Simulation summary

Task: estimate the HSE06 on r2SCAN geometries result for a Ga atom (bonded to 5 O at 1.84 to 2.00 Å) in amorphous indium gallium oxide with an atomic In:Ga ratio of 1:2 (defect-free, quenched sample 5) (remark: such values missed their lab check; a learned potential made the glass).
Answer: ⁷¹Ga QCC (C_Q) -16.3 MHz

Q: What does HSE06 on r2SCAN geometries give for a Ga atom (bonded to 5 O at 1.85 to 2.01 Å) in amorphous Ga-Zn oxide (Ga:Zn = 5:1) (defect-free, quenched sample 8) (remark: such values missed their lab check; a learned potential made the glass)?
A: The ⁷¹Ga QCC (C_Q) is 6.8 MHz.